Simulation summary

[Ru(C$_{2}$H$_{6}$NO)(C$_{2}$H$_{7}$NO)(H$_{2}$O)$_{2}$]²⁺(aq), octahedral, doublet, ligand bound by 1 alcohol O, 1 alcohol OH and 2 amine N, protonated at coordinated alcohol O; ligand, in any protonation state: ethanolamine / ωB97M-V/SMD//B3LYP-D4 with no outer waters / intrinsic atomic orbital charge on Ru: 1.21 e / intrinsic atomic orbital charge on the C2H7NO ligand: 0.52 e / intrinsic atomic orbital charge on the C2H6NO ligand: -0.10 e / mean intrinsic atomic orbital charge per water ligand: 0.19 e / intrinsic atomic orbital charge on the most positive H: 0.445 e / spin population on Ru: 0.84